Crystal & Symmetry & Method & Cell volume per atom [A^3/atom] \\
\hline
Mg3RhIn & Cmcm & r2SCAN & 19 \\
Zn2Ti3O8 & P63mc & r2SCAN & 11 \\
TiTaTe4 & C2/m & r²SCAN+rVV10 & 27 \\
YZrRh & Pnma & r2SCAN & 22 \\
MnRh5Pt2 & I4/mmm & r2SCAN & 14 \\
ScPtZn4 & P6/mmm & r2SCAN & 15 \\
Yb2Ru3RhSi4 & P-4m2 & r2SCAN & 16 \\
CaCd4O5 & I4/m & r2SCAN & 13 \\
Hf3Fe8Ge & R3m & r2SCAN & 14 \\
ZrAsP & P4/nmm & r2SCAN & 18 \\
Cu2(NO3)4·5H2O & C2/c & r²SCAN+rVV10 & 9 \\
LaZnIn3 & I-4m2 & r2SCAN & 25 \\